crystal & functional & remark & result \\
\hline
gas-phase reaction SbCl3(NMe3) → SbCl3 + NMe3 & ωB97M(2)//PBE0-D3(BJ) & not checked against measurements & bond dissociation enthalpy at 298 K 60.8 kJ/mol \\
gas-phase reaction PbBr → Pb + Br & CCSD(T)//PBE0-D3(BJ) & spin-orbit coupling is treated only roughly & bond dissociation enthalpy at 298 K 256.6 kJ/mol \\
gas-phase reaction La(nPr)3 → La(nPr)2 + nPr & ωB97M(2)//PBE0-D3(BJ) & not checked against measurements & bond dissociation enthalpy at 298 K 273.2 kJ/mol \\
gas-phase reaction Ta(NEt)(OEt)3 → Ta(NEt)(OEt)2 + OEt & ωB97M-V//PBE0-D3(BJ) & not checked against measurements & bond dissociation enthalpy at 298 K 465.5 kJ/mol; G(products) − G(reactants) at 298 K and 1 bar 404 kJ/mol; G(products) − G(reactants) at 500 K and 1 bar 360 kJ/mol; G(products) − G(reactants) at 700 K and 1 bar 316 kJ/mol \\